Simulation summary

HSE06 predicts that K3Cm(PO4)2 in P21/m, No. 11 has a computed VBM–CBM gap of 6.70 eV.
r2SCAN+rVV10 predicts that As3 Ca1 La2 in P-3m1, No. 164 has a principal component of the electric field gradient at the calcium site of -0.11 ×10²¹ V/m², an EFG asymmetry parameter η at the Ca site of 0.00, a Ca NQCC (absolute value) of 0.108 MHz, a highest ν_NQR(Ca) of 0.023 MHz, a principal component of the electric field gradient at the lanthanum site of 1.88 ×10²¹ V/m² and an EFG asymmetry parameter η at the La site of 0.00.
HSE06 predicts that AlBr3 in P21/c has a computed minimum direct band gap of 5.21 eV and a computed Eg (with SOC) of 5.15 eV.
r²SCAN predicts that Ir7 V1 in Fm-3m, No. 225 has a real part of the dielectric function at 633 nm of -16 and a dielectric loss factor ε″ at 633 nm wavelength of 43.
r²SCAN gives Cr1 Gd1 O1 S2 in C2/m, No. 12 a density-of-states mass of conduction electrons of 4.9 mₑ, an effective density of states at the conduction band edge at room temperature of 2.7e+20 per cm³, an energy offset of the next same-spin conduction band of 0.75 eV, a hole effective mass mp* of 0.46 mₑ, a valence band DOS mass of 0.75 mₑ and a NV (300 K) of 1.6e+19 per cm³.
r2SCAN+U predicts that NaNiFeF6 in P-31c has a magnetic moment of 0.00 μB/atom.
r²SCAN gives Bi1 Ga1 Pd2 in Pmmn, No. 59 a total DOS at the Fermi energy calculated with SOC of 0.40 per eV per atom.
r2SCAN+U+rVV10 gives Ce1 I6 Mn1 in P-31m, No. 162 a valence band edge splitting ΔEv between spin channels of 0.02 eV and an opposite-spin conduction band edge above the CBM of 0.06 eV.